Within r²SCAN, Zn2MoO7Se (space group P21) is found to have an electron effective mass at 4° from the a axis of 2.5 m_0, an electron effective mass along [010] of 6.1 m_0 and an electron effective mass at 4° from the normal to the ab plane of 9.7 m_0.

C5H12CuIN2S (space group P-1) was studied in r²SCAN+rVV10, where its effective mass of conduction electrons along a direction inclined 18° to the reciprocal lattice vector a* equals 1.7 m_0, its electron mass 21° off the c-axis equals 2.7 m_0 and its electron effective mass at 4° from the b axis equals 7.0 m_0.

CuLaBaSe3 (space group Cmcm) was studied in r²SCAN+rVV10, where its a-axis electron effective mass equals 0.40 m_0, its electron effective mass along [010] equals 0.83 m_0 and its effective mass of electrons along the crystallographic c axis equals 0.96 m_0.

Within r²SCAN+U+rVV10, K2VBr4F2 (space group I4/mmm) is found to have an ab-plane effective electron mass of 19 m_0 and an effective mass of electrons along the crystallographic c axis of 16 m_0.

Fr2NiCl5 (space group P4/mmm) was studied in r²SCAN+U+rVV10, where its ab-plane effective electron mass equals 7.6 m_0.

AgSbH2Cl8 (space group C2/m) was studied in r²SCAN+rVV10, where its electron effective mass along [010] equals 1.7 m_0, its a-axis electron effective mass equals 4.8 m_0 and its electron effective mass perpendicular to the ab plane equals 9.4 m_0.

CeAg2KCl8 (space group P-1) was studied in r²SCAN+rVV10, where its electron effective mass at 3° from the a axis equals 0.63 m_0 and its electron effective mass at 17° from [111] equals 19 m_0.

AlFeGd3S7 (space group P63) was studied in r²SCAN, where its effective mass of electrons along the crystallographic c axis equals 2.0 m_0.

SnY2CaO6 (space group R3) was studied in r²SCAN, where its ab-plane effective electron mass equals 0.52 m_0 and its effective mass of electrons along the crystallographic c axis equals 0.50 m_0.

Within r²SCAN+rVV10, C10H23NOZn (space group P-1) is found to have an electron effective mass at 19° from [101] of 0.70 m_0, an electron effective mass at 22° from [01−1] of 1.2 m_0 and an effective mass of conduction electrons along a direction inclined 17° to the reciprocal lattice vector a* of 4.2 m_0.

Within r²SCAN+rVV10, Tl2Cu2ThSe4 (space group C2/m) is found to have an electron effective mass at 23° from the normal to the ab plane of 0.46 m_0, an electron effective mass along [010] of 0.59 m_0 and a m_e* along [10−1] of 0.98 m_0.

Within r²SCAN, VKO2F2 (space group P21/m) is found to have an electron effective mass along [010] of 0.83 m_0.

Within r²SCAN+rVV10, Ba2HgSbP (space group P21/m) is found to have an electron effective mass along [010] of 0.48 m_0, an effective mass of conduction electrons along a direction inclined 6° to the reciprocal lattice vector a* of 0.49 m_0 and an electron mass 6° off the c-axis of 0.86 m_0.

Within r²SCAN, FeCrP (space group Pnma) is found to have an effective mass of electrons along the crystallographic c axis of 3.7 m_0, an electron effective mass along [010] of 4.9 m_0 and an a-axis electron effective mass of 10 m_0.

Within r²SCAN, NaAgHfF6 (space group P-31c) is found to have an ab-plane effective electron mass of 0.67 m_0 and an effective mass of electrons along the crystallographic c axis of 0.65 m_0.

RhOF (space group Pmmn) was studied in r²SCAN+rVV10, where its electron effective mass along [010] equals 0.15 m_0, its a-axis electron effective mass equals 5.2 m_0 and its effective mass of electrons along the crystallographic c axis equals 8.2 m_0.

Within r²SCAN, TaGaPbO5 (space group C2/c) is found to have an electron effective mass at 10° from the normal to the ab plane of 0.75 m_0, an electron effective mass at 10° from the a axis of 1.2 m_0 and an electron effective mass along [010] of 2.8 m_0.

strontium peroxide (space group C2/c) was studied in r²SCAN, where its electron mass 22° off the c-axis equals 0.44 m_0, its effective mass of conduction electrons along a direction inclined 22° to the reciprocal lattice vector a* equals 3.3 m_0 and its electron effective mass along [010] equals 4.0 m_0.

YbKO2 (space group P63/mmc) was studied in r²SCAN, where its ab-plane effective electron mass equals 11 m_0 and its effective mass of electrons along the crystallographic c axis equals 47 m_0.

MoMnF5 (space group C2/c) was studied in r²SCAN+U, where its effective mass of electrons along the crystallographic c axis equals 0.67 m_0, its electron effective mass along [010] equals 1.5 m_0 and its conduction-band effective mass along the bc-plane normal equals 1.7 m_0.

barium platinate (space group P63mc) was studied in r²SCAN, where its ab-plane effective electron mass equals 4.3 m_0 and its effective mass of electrons along the crystallographic c axis equals 1.1 m_0.

Within r²SCAN+rVV10, NbAsO4 (space group P-1) is found to have an electron effective mass at 14° from [110] of 1.4 m_0, an electron effective mass at 8° from [1−10] of 2.2 m_0 and an electron mass 8° off the c-axis of 7.0 m_0.

MgSO4 (space group I41/amd) was studied in r²SCAN, where its ab-plane effective electron mass equals 0.52 m_0 and its effective mass of electrons along the crystallographic c axis equals 0.43 m_0.

Within r²SCAN+rVV10, Ba3As14 (space group P21/c) is found to have an electron mass 8° off the c-axis of 0.71 m_0, an effective mass of conduction electrons along a direction inclined 8° to the reciprocal lattice vector a* of 0.81 m_0 and an electron effective mass along [010] of 2.4 m_0.